Calculated properties

formula	symmetry	case	functional	remark	result
Cu2YCaGe2	P-3m1	-	r2SCAN	doubtful: it relaxed to a cell whose proportions differ from the given one's by over 8%	lowest zone-center optical phonon frequency (negative if imaginary) 77.06 cm⁻¹
Hf4ON	Cmmm	-	PBEsol	-	lowest zone-center optical phonon frequency (negative if imaginary) -29.48 cm⁻¹
CsNaAg2Te2	P-3m1	-	SevenNet-0+D3(BJ) (machine-learned potential)	-	lowest zone-center optical phonon frequency (negative if imaginary) 37.29 cm⁻¹
Bi2O2S	Pnnm	-	r2SCAN	-	lowest zone-center optical phonon frequency (negative if imaginary) 17.53 cm⁻¹
GaGe2Sb	I-42d	at 4.5 GPa	PBEsol	-	lowest zone-center optical phonon frequency (negative if imaginary) 42.59 cm⁻¹
CdAuCuGeS3Te	P1	-	PBEsol	-	lowest zone-center optical phonon frequency (negative if imaginary) 22.53 cm⁻¹
Al2Si	P-3m1	-	r2SCAN+D3(BJ)	-	lowest zone-center optical phonon frequency (negative if imaginary) 205.3 cm⁻¹
MgPb5	P-62m	-	PBEsol	-	lowest zone-center optical phonon frequency (negative if imaginary) 25.50 cm⁻¹
ordered GaAs0.8Sb0.2	Imm2	-	GFN1-xTB (tight binding)	-	lowest zone-center optical phonon frequency (negative if imaginary) 34.99 cm⁻¹
Na3PTe4	I-43m	-	SevenNet-l3i5 (machine-learned potential)	-	lowest zone-center optical phonon frequency (negative if imaginary) 29.50 cm⁻¹
Sn3S2Se4	Cm	-	r2SCAN+D3(BJ)	-	lowest zone-center optical phonon frequency (negative if imaginary) 53.95 cm⁻¹
SnZnCl6	R-3	on the lattice of CdSnCl6	HSE06	-	lowest zone-center optical phonon frequency (negative if imaginary) 13.66 cm⁻¹
PtK2S2	Cmc2_1	-	PBEsol	-	lowest zone-center optical phonon frequency (negative if imaginary) 21.29 cm⁻¹; direction-averaged optical dielectric constant 5.413; zero-frequency electronic refractive index (directional average) 2.327
Ga3RhY3Si2	P-62m	-	PBEsol	-	lowest zone-center optical phonon frequency (negative if imaginary) 126.3 cm⁻¹; 300 K lattice-scattering resistivity in the basal plane 35.01 μΩ-cm; c-axis electron-phonon resistivity at room temperature 29.76 μΩ-cm; EPC constant λ 0.224; electron mean free path λ (300 K) 10.57 nm
ReNa3O4	I-42m	-	r2SCAN	-	lowest zone-center optical phonon frequency (negative if imaginary) 110.9 cm⁻¹; direction-averaged optical dielectric constant 3.157; zero-frequency electronic refractive index (directional average) 1.777
NbWVC3	Amm2	-	PBEsol	-	lowest zone-center optical phonon frequency (negative if imaginary) 130.2 cm⁻¹; EPC constant λ 1.026; electron mean free path λ (300 K) 1.860 nm
RbLiZrF6	P312	-	PET-MAD-S 1.6 (machine-learned potential)	-	lowest zone-center optical phonon frequency (negative if imaginary) 67.29 cm⁻¹
In2CdSiO6	R3	+2.25% biaxial strain in the (0001) plane	PBEsol	-	lowest zone-center optical phonon frequency (negative if imaginary) 91.70 cm⁻¹; direction-averaged optical dielectric constant 4.956; zero-frequency electronic refractive index (directional average) 2.226; birefringence n∥ − n⊥ relative to the optic axis -0.082
AlBaSiN3	P2_1	-	r2SCAN	-	lowest zone-center optical phonon frequency (negative if imaginary) 113.2 cm⁻¹
YHBrI	P6_3mc	-2% uniaxial strain along [0001]	rVV10	-	lowest zone-center optical phonon frequency (negative if imaginary) 22.34 cm⁻¹
Al2Pt2LaSc	P-3m1	-	MACE-MPA-0 (machine-learned potential)	-	lowest zone-center optical phonon frequency (negative if imaginary) 63.48 cm⁻¹
ZnAgAu2	P4/mmm	at 3 GPa	r2SCAN	-	lowest zone-center optical phonon frequency (negative if imaginary) 65.74 cm⁻¹
ZrTiNi6	Cmmm	-	r2SCAN	-	lowest zone-center optical phonon frequency (negative if imaginary) 110.7 cm⁻¹
Ta4C2PS	P-6m2	-	SevenNet-l3i5 (machine-learned potential)	-	lowest zone-center optical phonon frequency (negative if imaginary) 40.65 cm⁻¹